[r²SCAN] Cr3Rh(110) surface (Pm-3n), outermost layer half a layer of Rh, subsurface Cr: tensile surface stress averaged over directions = 0.5 N/m